First-principles data

rev-vdW-DF2 gives Sc(acac)3 adsorbed on Al/Sc-terminated Al3Sc(111) precovered with 6.9 H per nm² (2.03 nm² cell, acac: acetylacetonate) (remark: this method missed its lab check on clean surfaces; the search may have missed a lower arrangement of the layer) an energy of adsorption (negative = exothermic) of -2.23 eV and a ΔE_ads relative to the clean surface (positive = weaker adsorption) of 0.69 eV.
rev-vdW-DF2 gives SiHCl3/Si-terminated Mo3Si(110) with an O precoverage of 16.3 nm⁻² (in-plane cell area 1.35 nm²) (remark: this method missed its lab check on clean surfaces; the surface itself rearranges; the layer rearranges into a lower form than its reference; the search may have missed a lower arrangement of the layer; may include a further rebuilding of the surface) an energy of adsorption (negative = exothermic) of -0.40 eV.
vdW-DF2 predicts that dimethylamine, (CH3)2NH, on the bare Ru (10-10) face (adsorbed without dissociation, 1.09/nm²) (remark: the same calculation in r2SCAN+rVV10 missed its lab check) has an adsorption energy, defined as E(adsorbate/surface) − E(surface) − E(free adsorbate) of -1.22 eV.
r2SCAN+rVV10 predicts that aminated m-HfO2(001) (3.8 bridging NH2, 3.8 bridging OH per nm²) with adsorbed SF6 (adsorbed without dissociation, 0.95/nm²) (remark: not checked against measurements; the surface is metastable, as it has a lower form) has an adsorption energy, defined as E(adsorbate/surface) − E(surface) − E(free adsorbate) of -0.36 eV.
rev-vdW-DF2//r2SCAN+rVV10 gives Hf(NMe2)4 adsorbed on 4H-SiC(000-1), with one H on each top C atom (coverage 1.02 per nm², intact) (remark: not checked against measurements) an adsorption energy, defined as E(adsorbate/surface) − E(surface) − E(free adsorbate) of -0.66 eV.
RPBE-D3//r2SCAN+rVV10 gives N2 adsorbed on the hydroxylated bixbyite In2O3 (111) surface (3.4 bridging OH nm⁻²) (adsorbed without dissociation, 0.56/nm²) (remark: not checked against measurements) an adsorption energy, defined as E(adsorbate/surface) − E(surface) − E(free adsorbate) of -0.13 eV.
RPBE//rev-vdW-DF2 predicts that O3 on the (111) surface of rhodium precovered with 3.0 PF3 species per nm² (in-plane cell area 1.01 nm²) (remark: the same calculation in rev-vdW-DF2 missed its lab check on clean surfaces; an adsorbed state may be short-lived; only a state on top of the layer, and a chemisorbed one may have been missed; it may split as it lands) has an energy of adsorption (negative = exothermic) of 0.01 eV.
r2SCAN+rVV10 gives aniline adsorbed on amorphous Ta2O5 with 4.7 OH per nm² (adsorbed without dissociation, 0.79/nm²) (remark: not checked against measurements; one small patch, and a learned potential made the glass; the surface is metastable, as it has a lower form) an adsorption energy, defined as E(adsorbate/surface) − E(surface) − E(free adsorbate) of -1.33 eV.
RPBE-D3//r2SCAN+rVV10 predicts that AsH3 on free-standing monolayer MoS2 with 1/16 of the top-layer S atoms removed (adsorbed without dissociation, 0.72/nm²) (remark: not checked against measurements) has an adsorption energy, defined as E(adsorbate/surface) − E(surface) − E(free adsorbate) of -0.32 eV.
RPBE//rev-vdW-DF2 predicts that AlBrI2 adsorbed on the ZrAl3(110) surface, D0₂₃ structure, Al-terminated (remark: the same calculation in rev-vdW-DF2 missed its lab check; some starts fell apart, so it may be short-lived) has an energy of adsorption (negative = exothermic) of -1.56 eV and an energy of formation from Al(s), HBr(g), HI(g) and H2(g) of -4.31 eV.
r2SCAN+rVV10//rev-vdW-DF2 predicts that AlCl2I on Al-terminated Ni2Al3(10-11) (remark: the same calculation in rev-vdW-DF2 missed its lab check) has an energy of adsorption (negative = exothermic) of -2.81 eV and an energy of formation from Al(s), HCl(g), HI(g) and H2(g) of -5.82 eV.
rev-vdW-DF2 gives MeCpPtMe3 adsorbed on clean Ti(0001) (adsorbed without dissociation, 0.84/nm²) (remark: the same calculation in r2SCAN+rVV10 missed its lab check; the program warned about an electronic state; partly dissociated, with a bond stretched by over 18%; at best metastable, as a reacted form is lower in r2SCAN+rVV10) an adsorption energy, defined as E(adsorbate/surface) − E(surface) − E(free adsorbate) of -3.71 eV.
rev-vdW-DF2 predicts that HN(CH3)2 adsorbed on Al/Cu-terminated θ-CuAl2(101) (remark: this method missed its lab check) has an energy of adsorption (negative = exothermic) of -1.13 eV and an E_f [CH4(g)/NH3(g)/H2(g) reference] of 0.76 eV.
rev-vdW-DF2 predicts that CH3-precovered (6.5 nm⁻²), Si-terminated TaSi2(10-12) with adsorbed TaF5 (in-plane cell area 1.53 nm²) (remark: this method missed its lab check on clean surfaces; the surface itself rearranges) has an energy of adsorption (negative = exothermic) of -0.44 eV.
RPBE//rev-vdW-DF2 predicts that SiBr3I adsorbed on Si-terminated HfSi(210) (axes b < c < a) (remark: the same calculation in rev-vdW-DF2 missed its lab check; an adsorbate has partly split; a pose with a barely broken bond is lower; some starts fell apart, so it may be short-lived) has an energy of adsorption (negative = exothermic) of -1.16 eV and a formation energy w.r.t. HBr(g) + SiH4(g) + HI(g) + H2(g) of -3.71 eV.
optB88-vdW//rev-vdW-DF2 gives adsorbed AlI3 on the Al/Cu-terminated (001) facet of the η2 phase of CuAl (lattice parameters a > c > b) (remark: the same calculation in rev-vdW-DF2 missed its lab check) an energy of adsorption (negative = exothermic) of -2.61 eV and a formation energy E_f with respect to solid aluminum and gaseous HI and H2 of -5.56 eV.